First-principles data

* KNaMoO2F4 [P4/nmm], (100) surface, 6.0 Å film: BLYP (remark: doubtful: it includes the strain energy of another functional's geometry) surface energy 0.21 J/m2